Computed values

crystal	symmetry	system	functional	single-atom oxygen binding energy in the host [eV]	volume occupied by a single inserted O atom [Å3]	O-induced change in net cell magnetic moment (one atom added) [μB]
hexagonal Ta<sub>5</sub>Al<sub>3</sub>C	P6<sub>3</sub>/mcm	O<sub>i</sub> center	r2SCAN	1.99	6.4	0.00